Compound	Space group	Case	Method	Remark	Result
OH-terminated amorphous HfO2 (6.7 OH nm⁻²)	-	reaction O-[C6H15Si]* + HfCp(NMe2)3 → O-Hf(C5H5)(NMe2)2* + [C6H15Si]NMe2 (HfCp(NMe2)3 = (cyclopentadienyl)tris(dimethylamido)hafnium) at a full inhibitor layer of butyl(dimethylamino)dimethylsilane (bound by SiMe2(nBu)(NMe2) + H* → SiC6H15* + C2H7N; 2.5 per nm²), less one molecule per cell,, simulation cell cross-section 1.19 nm²	ωB97M-V//r2SCAN+rVV10	not checked against measurements; from a constrained structure, not a true saddle; one patch of a glass that a learned potential made	ETS relative to the separated reactants 2.51 eV; activation barrier from the adsorbed state 3.60 eV
substitutional chlorine impurity (Cl_O) in amorphous InGaZnO4	-	O site, original bond lengths Zn–O 1.97 Å, Ga–O 2.01 Å, In–O 2.11 and 2.54 Å, EF at the CBM, referenced to ½Cl2 and ½O2	hybrid DFT (HSE06)	a learned potential made the glass; not checked against measurements; one site in one model; includes a lasting rearrangement of the glass	ΔEf (charge -1) 3.21 eV
oxygen vacancy near the a-Al2O3/a-In3GaZn2O8 interface	-	interface 2, depth 5.2 Å into a-Al2O3, 3 aluminum neighbors	DFT (r2SCAN)	one site in one model; shallow levels aren't counted; the defect moves or rebonds away from this site; a lower structure may be missing	stable charge state q for any EF in the a-In3GaZn2O8 gap 2 e
CH3NCH2* on Al/Rh-terminated RhAl(110)	-	-	detailed balance with unit sticking on r2SCAN+rVV10//rev-vdW-DF2	the same calculation in rev-vdW-DF2 missed its lab check on binding energies	log10 of the thermal desorption rate constant k_des in s⁻¹ at 200 °C 3.0; log10 of the thermal desorption rate constant k_des in s⁻¹ at 300 °C 5.6; log10 of the thermal desorption rate constant k_des in s⁻¹ at 400 °C 7.4
bare Cu(111)	-	reaction HfCl4 → HfCl3* + Cl* at a full inhibitor layer of pivalic acid (bound by tBuCOOH → C5H9O2* + ½ H2; 3.4 per nm²), less one molecule per cell,, 1.48 nm² cell	optB88-vdW//r2SCAN+rVV10	not checked against measurements; the inhibitors move aside, over an unknown barrier	ETS relative to the separated reactants -1.53 eV; activation barrier from the adsorbed state 0.45 eV; ETS(inhibited) − ETS(uninhibited), each at its best site -0.82 eV; reaction energy with the products still adsorbed, referenced to the separated reactants -1.77 eV
Al2O3-on-SiO2 dielectric stack on the (001) surface of silicon	-	O atom (bonded to 2 Si at 1.59 to 1.61 Å with an angle of 148°; 1.6 Å into the amorphous SiO2 from the Si/SiO2 interface at the channel's lower face) in a stack	PBEsol ΔSCF on HSE06 geometries	atoms' shifts narrowly missed their lab check; one small model of the interface	O 1s photoelectron peak shift in binding energy, zeroed at the mean line within the amorphous SiO2 film on the channel's upper side -0.49 eV; O 1s binding energy shift due to initial-state effects, relative to the line averaged over the interior of the amorphous SiO2 film on the channel's upper side -0.41 eV; screening contribution to the O 1s binding-energy shift, referenced to the average inside the amorphous SiO2 on top of the channel -0.08 eV
Al1 Ru1(211) surface	Pm-3m	Al atom 1.16 Å beneath the outermost atom of a relaxed 1×1 slab, Ru–Al-terminated on both sides, thickness 15.8 Å, interlayer spacing 1.22 Å at the cleavage plane	DFT (r2SCAN)	r2SCAN probably overstates the clean faces' magnetism	outward displacement from the ideal bulk position -0.04 angstrom; displacement parallel to the surface from the ideal bulk site 0.11 angstrom; net Bader charge 1.91 e; nearest Al–Ru separation 2.544 angstrom; atomic moment μat 0.01 μ_B
h-BN	P63/mmc	interstitial Mn, with the pure elements as reservoirs	r2SCAN+rVV10 with HSE06 band edges	a lower state may be missing; not checked against measurements	E_form (EF at midgap) 3.38 eV; ground-state defect charge for EF − EV = Eg/2 1 e
amorphous SiO2 (densified)	-	one CH4 molecule, passing through a ring of 8 Si and 8 O at one periodic cell's bottleneck, centred 1.65 Å from the nearest atom of the undisturbed structure, closest contact 1.94 Å between H of the gas and O of the glass	r2SCAN on r2SCAN+rVV10 geometries	not checked against measurements; the glass is a bond-switching model	overall permeation barrier along the optimal minimum-energy path (MEP) through the glass, referenced to the isolated gas species 2.81 eV; migration barrier from the lowest-energy site to the highest saddle point on the most favorable path through the glass 2.66 eV
bixbyite In2O3	-	Ti-vacancy pair (Ti_In–V_In), charge -1, spin 1/2, on the In site with 6 O at a mean 2.18 Å and the In site with 6 O at a mean 2.19 Å, about C1 symmetry, nucleus: Ti with 6 O at 1.82 to 2.22 Å, part of the defect, 5.28 Å from the atom with the most spin	r2SCAN on HSE06 geometries	this charge is never the stable one	atomic spin population (Voronoi partitioning) 0.000 electrons
O on S's site beside a vacancy of S in the same plane in free-standing monolayer 2H-MoS2	-	-	hybrid DFT (HSE06)	-	charge state with the lowest formation energy at midgap EF 0.00 e; most positive stable charge state 0.00 e; lowest accessible stable charge state q -1 e
T-phase (P42/nmc) ZrO2 (112) film with 8 layers of metal ions and vacuum on both sides	-	atomic oxygen chemisorbed as peroxide, 1 per side in each 37 Å² surface cell, axes of the 3.6 × 3.6 × 5.2 Å cell	HSE06 on r2SCAN+rVV10 geometries	not checked against measurements; the k-mesh can miss a band edge	IP (average of both sides) 7.49 eV; mean of the top- and bottom-surface EAs 2.40 eV; calculated VBM–CBM gap (counting any surface states) 5.09 eV
gaseous HfF4(PMe3)	-	name: tetrafluoro(trimethylphosphine)hafnium	r2SCAN-D4//ωB97X-D3(BJ)	not checked against measurements; the ion is at best metastable	vertical detachment energy of the anion 0.86 eV
hexagonal close-packed Os	-	geometry optimized at the r²SCAN level	PBEsol + Boltzmann transport with a constant mean free path	the same calculation in r2SCAN missed its lab check; the mean Hall coefficient's sign depends on the scattering that is assumed	ordinary RH (B ∥ a, B → 0, 295 K) 0.158 ×10⁻¹⁰ m³/C; low-field ordinary Hall coefficient RH at 295 K for B ∥ c -0.369 ×10⁻¹⁰ m³/C; ordinary Hall effect (OHE) coefficient averaged over orientations at 295 K (weak field, negative for electrons) -0.018 ×10⁻¹⁰ m³/C
an adlayer of CO on Mo(321)	-	1.11 nm² cell	optB88-vdW//rev-vdW-DF2	-	average binding energy per adsorbate at 16.2 per nm², with negative meaning bound -1.49 eV
clean (0001) surface of ruthenium	-	C atom (in C4H11OSi; bonded to 2 H, O and C) of reacted SiMe3(OEt) (split into C4H11OSi (on Ru) and CH3 (on Ru)), areal coverage of 0.99 per square nanometer	RPBE ΔSCF on r2SCAN+rVV10 geometries	not checked against measurements; other products may be lower	core-level C 1s binding-energy shift (relative to C bonded to 2 H, O and C in gaseous SiMe3(OEt), after adding the adsorbate-free surface's work function) -1.40 eV
amorphous indium gallium zinc oxide with an atomic ratio of In:Ga:Zn = 1:3:2	-	Ga atom (bonded to 4 O; 3.16 Å from the defect) at an O vacancy holding one H (charge -1; as H on metal; the missing O was bonded to 1 Ga and 3 Zn; nearest metals Ga at 1.6 Å, Zn at 1.6 Å, Ga at 2.0 Å, Ga at 3.2 Å and Ga at 3.3 Å)	DFT (r2SCAN)	such values missed their lab check; a learned potential made the glass; it may ionize in a larger cell; metals trap two of the electrons, and in HSE06 such forms are almost never as stable as charge +1; the sign means little, as η is near 1	⁷¹Ga quadrupolar coupling constant C_Q -9.8 MHz; EFG tensor asymmetry 0.91
TiO2:Zn (α-PbO2 structure, 1 Zn_Ti and 1 V_O in the 16-f.u. cell)	-	stress-free P1 structure, lowest-energy arrangement identified	r2SCAN+rVV10	not checked against measurements; the α-PbO2-type cell's phonons weren't tested	shortest lattice parameter 4.537 angstrom; second-largest lattice parameter 4.910 angstrom; largest lattice constant 5.503 angstrom; formula-unit volume 30.64 Å³; largest displacement magnitude u_max from ideal positions 0.30 angstrom
transition state of the gas-phase reaction Mo(MeCp)(CO)(NO) + Si(NH2)4 → MoH(NHSi(NH2)3)(MeCp)(CO)(NO)	-	singlet path; second reactant: a molecular model of an amino group; surface modeled: silicon nitride	ωB97X-D3(BJ)	-	r_H–N (breaking bond) 1.58 angstrom; Mayer bond order (MBO) of the H–N bond being broken 0.18; r_Mo–H (forming bond) 1.72 angstrom; Mayer bond order (MBO) of the Mo–H bond being formed 0.54; r_Mo–N (forming bond) 2.14 angstrom; Mayer bond order (MBO) of the Mo–N bond being formed 0.60
gaseous Ni(CO)2(CNMe)	-	name: dicarbonyl(methyl isocyanide)nickel	r2SCAN-D4//ωB97X-D3(BJ)	not checked against measurements; the double hybrid and the other functionals disagree	IP_vert 7.80 eV; adiabatic ionization energy 7.52 eV
single gas-phase pair of neutral P and Fe atoms	-	for the lowest-energy unrestricted determinant found	scalar-relativistic Hartree-Fock	unlike r2SCAN's	N↑ − N↓ at 1.5 Å separation 5; N↑ − N↓ at 1.6 Å separation 3; N↑ − N↓ at 1.8 Å separation 3; N↑ − N↓ at 2 Å separation 3
α-Si3N4	-	interstitial Mg atom (Mg_i)	r2SCAN with HSE06 band edges	a further charge may be stable; a lower state may be missing	highest stable charge state 2 e; lower end of the stable charge-state range 0.00 e
SiO2-covered Si(111)	-	Si atom (bonded to 4 O at 1.60 to 1.63 Å; 1.7 Å into the amorphous SiO2 from the interface) in a stack	hybrid DFT (HSE06)	one small model of the interface	ground-state Si partial charge from intrinsic atomic orbitals 1.82 e
Si(111), with one H on each top Si atom, after replacing 0.9 H per nm² by Cl	-	removal of one surface atom as SiCl(g), 1.15 nm² cell	rev-vdW-DF2//r2SCAN+rVV10	not checked against measurements; an upper bound	minimum removal energy over the sites sampled, any ligands coming from the surface 5.81 eV